| crystal | symmetry | method | result |
|---|---|---|---|
| monoclinic SrCu2GeS4 | C2, #5 | r2SCAN meta-GGA | nearest-neighbour Cu–S distance 2.21 Å; nearest-neighbour Ge–S distance 2.23 Å; nearest-neighbour Sr–S distance 3.11 Å |
| hexagonal Mg4Rh2AlSi | P-6m2, #187 | r2SCAN meta-GGA | nearest-neighbour Rh–Al distance 2.43 Å; nearest-neighbour Rh–Si distance 2.43 Å; nearest-neighbour Mg–Rh distance 2.84 Å; smallest magnesium–magnesium separation d_min 2.85 Å |
| CsRb3Cd2Ge2 | Pm | r2SCAN meta-GGA | nearest-neighbour Cd–Ge distance 2.60 Å; nearest-neighbour Rb–Ge distance 3.73 Å; nearest-neighbour Cs–Rb distance 3.78 Å; smallest rubidium–rubidium separation d_min 3.79 Å |
| monoclinic pentacene | P2_1, #4 | r²SCAN+rVV10 | nearest-neighbour C–H distance 1.08 Å; smallest carbon–carbon separation d_min 1.36 Å |
| orthorhombic ZrTi | Pmc2_1, #26 | r2SCAN meta-GGA | smallest titanium–titanium separation d_min 2.90 Å; nearest-neighbour Zr–Ti distance 2.95 Å |
| monoclinic Ti4Ta4Nb3 | C2/m, #12 | r2SCAN meta-GGA | nearest-neighbour Ta–Nb distance 2.77 Å; nearest-neighbour Ti–Nb distance 2.78 Å; nearest-neighbour Ti–Ta distance 2.83 Å |
| hexagonal yttrium nickelate | P6_3cm, #185 | r²SCAN+U | nearest-neighbour Ni–O distance 1.84 Å; nearest-neighbour Y–O distance 2.26 Å |
| orthorhombic Mg6IrPt5 | Cmmm, #65 | r2SCAN meta-GGA | nearest-neighbour Mg–Ir distance 2.70 Å; nearest-neighbour Mg–Pt distance 2.71 Å |